interstitial H atom near the interface of a Si₃N₄ layer on Si(001), 0.4 Å deep in the amorphous Si₃N₄ measured from interface #1, number of bonds: 1 to N for charge +1 e, 1 to Si for charge -1 e | DFT (r2SCAN) (remark: one site in one model; its rebonding leaves an atom further out short of a bond; its depth differs with its charge; the same calculation in HSE06 missed its lab check) | effective Hubbard correlation energy U of the defect at charge 0 -1.10 eV
single Pd atom adsorbed at the B step edge (triangular microfacet) of Rh(111) | transition-state theory on RPBE with PBEsol's prefactor (remark: the same calculation in r2SCAN+rVV10 missed its lab check on barriers; only a scale, as the barrier is under 3 kT) | Γ_hop per path on the terrace at 250 °C 1.1e+11 s⁻¹ | Γ_hop per path on the terrace at 400 °C 2e+11 s⁻¹
a-InGaO (In:Ga = 1:2), In atom (bonded to 5 O; 2.74 Å from the defect) at an O vacancy with one H 3.4 Å away (charge +1; as H on metal; the missing O was bonded to 1 In and 3 Ga; the metals nearest to the vacant site are Ga at 1.8 Å, Ga at 2.0 Å, Ga at 2.2 Å, In at 2.7 Å and Ga at 3.3 Å) | LAK on r2SCAN geometries (remark: such values missed their lab check, which had only other elements; a learned potential made the glass) | QCC C_Q for In-115 245 MHz
a-InGaZnO₄ terminated by OH at an areal density of 6.9 nm⁻², those unreacted O-H bonds that were held in place (5 per cell) around the step O-H* + O-SiMe2(NMe2)* → (O)2SiMe2* + HNMe2 (earlier: SiMe2(NMe2)2 binds at O-H and loses NMe2 as HNMe2), supercell cross-section 1.2 nm² | finite-field PBEsol (remark: not checked against measurements; one small patch, and a learned potential made the glass; the product may have lower forms; each bond is taken as a local mode) | combined infrared band strength of their stretches following the step, for polarisation normal to the surface 66 km/mol
an SnS-type monolayer of SiGeSeTe (Si and Se above, Ge and Te below), relaxed from a polar start | r2SCAN+rVV10 (remark: not checked against measurements; another form is lower than the polar one) | computed energy gap 1.02 eV
near-interface nitrogen vacancy in a-Al₂O₃/a-Si₃N₄, site in the amorphous Si₃N₄ film, 5.2 Å off interface 2, CN = 3 (Si) | hybrid DFT (HSE06) (remark: one site in one model; a metastable level; this method missed its lab check; includes rebonding) | E − EV of amorphous Si₃N₄ for the vertical 0 → +1 transition 0.78 eV | E(q = +1, geometry of q = 0) − E(q = +1, relaxed geometry) 1.72 eV | ΔQ between the relaxed geometries of charge states +1 and 0 8.7 amu^½ Å
initially bare diamond(100), with symmetric dimers (2×1), after adsorbing 7.9 HCl per nm², removal of one surface atom as CCl(g), 1.01 nm² cell | HSE06//r2SCAN+rVV10 (remark: not checked against measurements; an upper bound; r2SCAN+rVV10's magnetism here may be an artefact) | E_rem, lowest value among the sites found, any ligands sourced from the surface 9.27 eV
amorphous In-Zn oxide (In:Zn = 1:1), 90 O atoms, defect-free, quenched sample 7 | DFT (r2SCAN) (remark: not checked against measurements; a learned potential made the glass) | average initial-state O 1s binding energy shift of the 7 atoms bonded to 2 In and 1 Zn, relative to the average over all O atoms -0.21 eV | average initial-state O 1s binding energy shift of the 26 atoms bonded to 2 In and 2 Zn, relative to the average over all O atoms 0.04 eV | initial-state ΔBE(O 1s), avg. of the 4 atoms bonded to 3 In vs. avg. of all O -0.14 eV | average initial-state O 1s binding energy shift of the 25 atoms bonded to 3 In and 1 Zn, relative to the average over all O atoms 0.08 eV | initial-state ΔBE(O 1s), avg. of the 5 atoms bonded to 4 In vs. avg. of all O 0.12 eV | average initial-state O 1s binding energy shift of the 10 atoms bonded to 1 In and 2 Zn, relative to the average over all O atoms -0.28 eV
Ge vacancy near the interface of pseudomorphic Ge on Si(001), 5.1 Å into Ge from interface 1, 4-fold Ge-coordinated site | DFT (r2SCAN) (remark: one site in one model; the same calculation in HSE06 missed its lab check) | effective Hubbard correlation energy U of the defect at charge -1 0.20 eV
polar o-HfO₂ with 12.5% of the cations replaced by Al and 3.12% of the O sites left vacant as compensation, 0% biaxially strained (001) film, disorder represented by a single Hf₂₈Al₄O₆₂ SQS, concerted polarization flip along the tetragonal pathway | DFT (PBEsol) (remark: not checked against measurements; a more distorted form of the stress-free polar phase is lower; the tetragonal structure is distorted) | reaction energy of polarization switching, E_final − E_initial, without dopant rearrangement 9.6 meV per formula unit | spontaneous polarization Ps (half the switched charge along c) 34.5 μC/cm²
gaseous CpH, name: cyclopentadiene | binary-encounter-Bethe (BEB) theory on G0W0 levels//ωB97X-D3(BJ) (remark: this method missed its lab check) | maximum total electron-impact ionization cross section 12.4 Å²
aluminum nitride, lithium–magnesium defect pair (Li_Al–Mg_Al), charge -1, spin 1, about Cs symmetry, nucleus: Al with 4 N at 1.87 to 1.91 Å, 5.0 Å from the atom with the most spin | r2SCAN on HSE06 geometries (remark: the isotropic part lacks core polarization) | ²⁷Al isotropic hyperfine coupling constant -11.7 MHz | ²⁷Al anisotropic hyperfine constant b (A∥ = a + 2b) 0.51 MHz
Si₄O₅N₂ on (001)-oriented Si, Si atom (bonded to 1 H at 1.47 Å, 2 O at 1.64 to 1.68 Å and 1 N at 1.76 Å; bonded to the added H; 1.7 Å into the amorphous Si4O5N2 from the interface) at an O vacancy with added H (charge 0; spin moment 1 μB; 0.3 Å into the amorphous Si4O5N2 from the interface) in a stack | r2SCAN ΔSCF on HSE06 geometries (remark: atoms' shifts narrowly missed their lab check; one small model of the interface; the mean of any spin-split line; the frozen core made Si's shifts 12% too large in test molecules) | Si 2p BE shift vs. the same atom without the defect -0.65 eV
five-coordinate site of α-AlF₃(011̄2), ligand transfer F* + AlH(CH3)2 → H* + AlF(CH3)2, which hands H to a top Al atom (originally bonded to 5 F), 1.92 nm^2 surface supercell | RPBE//r2SCAN+rVV10 (remark: r2SCAN+rVV10 missed its lab check on barriers; a lower path may exist; the saddle may be that of another motion) | reaction barrier with respect to the adsorbed reactant 2.14 eV | apparent activation barrier relative to the separated reactants 0.63 eV | barrier for the reverse step, starting from the adsorbed products 1.99 eV | overall barrier including desorption (largest rise from any state to a later one) 2.14 eV
platinum dialuminide (Fm3̄m), Fᵢ migration | RPBE on rescaled r2SCAN geometries (remark: not checked against measurements; the lowest interstitial has a host atom off its site, which may take a high barrier to reach; in the undisturbed crystal it would dissolve less, bind to vacancies more strongly and perhaps move faster; an unconverged hop may be higher; reaching this path from the most stable site may cost more) | 3D migration energy barrier Em without zero-point correction 0.64 eV | activation energy for three-dimensional migration including r2SCAN zero-point energy 0.62 eV
gaseous Ti(SMe)4, name: tetrakis(methanethiolato)titanium | G0W0@ωB97X-D3(BJ)//ωB97X-D3(BJ) (remark: not checked against measurements) | binding energy of occupied level 7, counted from the highest, with levels of like energy grouped 12.8 eV | binding energy of occupied level 8, counted from the highest, with levels of like energy grouped 14.8 eV | binding energy of occupied level 9, counted from the highest, with levels of like energy grouped 15.1 eV | binding energy of occupied level 10, counted from the highest, with levels of like energy grouped 19.8 eV | binding energy of occupied level 11, counted from the highest, with levels of like energy grouped 24.0 eV
Co(iPr-dad) adsorbed on Co/Si-terminated CoSi2(110), iPr-dad: 1,4-diisopropyl-1,4-diazabutadiene | rev-vdW-DF2 | minimum bond length from adsorbed-species nitrogen to surface cobalt 1.98 Å
a-InGaO (In:Ga = 1:1), In atom (bonded to 5 O; 3.51 Å from the defect) at an O vacancy holding one H (charge +1; as H on metal; the missing O was bonded to 3 Ga; nearest metals Ga at 1.7 Å, Ga at 2.0 Å, Ga at 2.3 Å, Ga at 3.3 Å and In at 3.5 Å) | HSE06 on r2SCAN geometries (remark: such values missed their lab check, which had only other elements; a learned potential made the glass) | QCC C_Q for In-115 301 MHz
Zr diffusion along the Σ13 (320)[001] symmetric tilt grain boundary in fcc Cu | DFT (r2SCAN) (remark: this method missed its lab check) | diffusion activation energy along [001], including any defect formation 1.48 eV | diffusion activation energy along [23̄0], including any defect formation 2.17 eV
aqueous cleavage of the Si-O bond of Si(OH)2-O in the ring Si(OH)2O(Si(OH)2O) (a cluster model of strained SiO2) by HF with H3O⁺, microsolvated by 3 additional H2O, c(preassociated etchant) = 1 mol/L, associative path | ωB97M-V/SMD//B3LYP-D4 (remark: this method missed its lab check) | electronic energy of the intermediate (IM, adduct) relative to the separated-reactant asymptote -81.8 kJ/mol
outward diffusion of F at the Al-terminated θ-CuAl2(001) surface, the most weakly bound atom of an adsorbed layer of 5.5 F atoms/nm² (4 per cell), with the others left on the surface, from its most stable site 2.15 to 5 Å deep to that up to 2.15 Å deep | r2SCAN+rVV10 on rescaled rev-vdW-DF2 geometries (remark: not checked against measurements; not the effective barrier, as the route passes a lower minimum that would trap the atom) | energy of the saddle point relative to the starting site, without zero-point energy 1.55 eV
indium phosphide, Sbᵢ migration, path: the lowest for long-range travel, charge +1 | DFT (r2SCAN) | migration energy ΔEm 1.05 eV
NiSi2 (Fm-3m), Ir on Ni's site, rich limits set by the pure elements or spontaneous vacancies, ignoring other compounds | PBEsol on r2SCAN geometries (remark: not checked against measurements) | Ir impurity formation energy in the Ni-rich limit, referenced to bulk Ir -0.55 eV | Ir impurity formation energy in the Si-rich limit, referenced to bulk Ir -1.90 eV
ceria (Fm3̄m), cubic fluorite, shear plane (001), shear direction [100], all other σij = 0 | DFT (r2SCAN) (remark: past the first instability in r2SCAN) | ΔV/V0 at shear strain γ = 28% 5.7 % | ΔV/V0 at shear strain γ = 31.5% 7.2 % | ΔV/V0 at shear strain γ = 35% 8.9 % | ΔV/V0 at shear strain γ = 38.5% 10.7 % | ΔV/V0 at shear strain γ = 42% 12.6 % | ΔV/V0 at shear strain γ = 45.5% 14.7 %
otherwise H-saturated Si(110) surface, band of the antisymmetric Sn-H stretch of SnH3 bonded to Si (one mode per cell) at the reacting site after the step SnH4(g) → SnH3* + H* (at two bonded surface atoms (bare Si and bare Si)), supercell cross-section 1.3 nm² | DFT (PBEsol) (remark: not checked against measurements; the product may have lower forms; rough, from few k-points) | integrated IR absorption intensity per cell, summed over both in-plane polarisations 260 km/mol
single Au atom adsorbed on Mo(100) | transition-state theory on r2SCAN+rVV10 with PBEsol's prefactor (remark: this method missed its lab check on barriers; the slab's magnetism may be an artefact) | site-to-site jump frequency per path along the easiest direction at 25 °C 2600 s⁻¹ | site-to-site jump frequency per path along the easiest direction at 100 °C 150000 s⁻¹ | site-to-site jump frequency per path along the easiest direction at 250 °C 1.5e+07 s⁻¹ | site-to-site jump frequency per path along the easiest direction at 400 °C 1.9e+08 s⁻¹
gaseous P(NEt2)2(OH)⁺, doublet, cation of: bis(diethylamino)(hydroxy)phosphine | ωB97X-D3(BJ) | highest Hirshfeld spin population on one diethylamido ligand 0.34 | Hirshfeld spin population on the hydroxo ligand 0.09
neutral aqueous hydrolysis of TiF₃–OTi(OH)₃ (a cluster mimicking TiO₂) at the Ti–O bond, 3 extra explicit H2O, pure water, hydrolysis reaction | ωB97M-V/SMD//B3LYP-D4 (remark: this method missed its lab check; includes the metal's uptake of water; the metal may hold too few waters; forms with a further bridge, which can be much lower, were left out) | Gibbs free energy of the reactant complex relative to the separated reactants at 25 °C -53.2 kJ/mol | Gibbs energy of activation Δ‡G from separated reactants (titanium–oxygen bond cleavage, T = 25 °C) -4.7 kJ/mol | ΔG of the product complex vs. separated reactants (25 °C) -18.8 kJ/mol
Zn₂SnO₄ (P₄₁₂₂) with 12.5% of the Zn sites occupied by W (3.1×10²¹ cm⁻³), periodically repeated neutral dopants, site with 6 O neighbors and point symmetry 2, r2SCAN lattice constants of the pristine host, no SOC | TASK on r2SCAN geometries (remark: the same calculation in HSE06 missed its lab check) | computed host band gap change from the same number of free electrons alone (jellium countercharge, no dopant atoms) -0.104 eV | increase in the absorption threshold energy on adding the same number of electrons to the undoped host in jellium 1.738 eV | optical effective mass of the undoped host with the same number of electrons added in a jellium background 0.605 m_0 | bare free-carrier plasmon energy of the impurity-free host with the same number of added electrons in jellium 2.65 eV
AlAs (F-43m) with C on 3.12% of the Al sites (6.8×10²⁰ cm⁻³), periodic array of neutral dopants, at the undoped r2SCAN lattice, no spin-orbit coupling | TASK on r2SCAN geometries (remark: not checked against measurements) | total moment μ_tot per dopant 0.93 μB | C local moment 0.15 μB | mag. moment on the atoms bonded to C 0.18 μB
antiparallel bilayer of GaSe-type AlSe on HfSe2 sliding from AbC AccA to AbC BaaB stacking, sites labeled bottom to top, uppercase for anions and lowercase for cations, strained to the same lattice parameter | DFT (LDA) (remark: not checked against measurements) | lattice constant a 3.685 Å | Δ(V_vac,top − V_vac,bottom) -114.7 mV | magnitude of ΔP_2D/2 on switching (out-of-plane dipole per unit area) 0.508 pC/m | sliding barrier out of AbC AccA stacking 25.19 meV per unit cell | activation energy for interlayer sliding per unit area from AbC AccA stacking 2.142 meV/Å^2 | interlayer sliding barrier for sliding away from AbC BaaB stacking 4.50 meV per unit cell
a-InZnO (In:Zn = 2:1), O atom (neighbours In at 2.03 Å (which has 4 O), In at 2.05 Å (4 O), In at 2.17 Å (6 O); 2.59 Å from the defect) at an O vacancy (charge +2; the missing O was bonded to 4 In; nearest metals In at 2.4 Å, In at 2.5 Å, In at 2.5 Å, In at 2.7 Å and Zn at 3.5 Å) | r2SCAN ΔSCF (remark: not checked against measurements; a learned potential made the glass; without the cell's charged background, about 0.2 eV higher per unit of positive charge) | O 1s BE shift vs. mean O BE of the defect-free film 0.24 eV